According to DFT-PBEsol, InGa3Al2N6 [R3] has a computed band gap of 1.98 eV.
At the DFT-HSE06 level, the Li2HgHF6(100) surface [C2/m] (11.2 Å slab) (remark: doubtful: the gap is so narrow that the bands may be crossed or inverted) shows a computed band gap of 0.06 eV.
According to DFT-PBEsol, the Ge2Bi2Se5(010) surface [Cm] (5.7 Å slab) has a computed band gap of 1.02 eV.
According to DD-r2SCANH, AlSbO4 [Pnc2] has a computed band gap of 5.09 eV.